Compound	Symmetry	System	Theory	Remark	Result
Sc2AsS	R-3m	substitutional La on the Sc site (LaSc), 1/14 substitution	optB88-vdW	-	DOS within ~0.4 eV of EF 0.418 states/eV per atom
(110) TiFe2In surface	P4/mmm	d_slab = 8.5 Å	DFT (PBEsol)	doubtful	average nearest-neighbor distance 2.462 Å; separation of the film's two opposite outermost atomic planes 7.342 Å; separation of the closest pair of atoms 2.375 Å
(11-20) Pt3Ni5 surface	R3m	d_slab = 4.0 Å	DFT (PBEsol)	-	surface energy per unit area 2.38 J m⁻²
W3MoGeSi7	Imm2	substitutional Zr on the W site (ZrW) (next to 1 Ge and 9 Si), 1/9 substitution	r2SCAN meta-GGA	-	substitution energy 0.37 eV
SbN2F5	Immm	substitutional C on the N site (CN), 1/8 substitution	HSE06+D3	-	calculated largest energy gap near the Fermi level 3.598 eV; calculated energy gap between occupied and unoccupied states 3.598 eV; total magnetization of the cell 1 μB
ZrSnS3Se	P3m1	substitutional Al on the Sn site (AlSn) (site 1 of 2), 1/6 substitution	optB88-vdW	doubtful: it includes the strain energy of another functional's geometry	substitution energy -1.03 eV
(101) CuAl5 surface	P4/mmm	d_slab = 8.2 Å	vdW-DF3-opt2	-	DOS within ~0.2 eV of EF 0.374 states/eV per atom
(101) La2SbO2 surface	I4/mmm	d_slab = 3.8 Å	vdW-DF-cx	doubtful: the cells may differ in a second way, such as a distortion that only some of them made, so their differences needn't come from the stated change	work function Φ 3.00 eV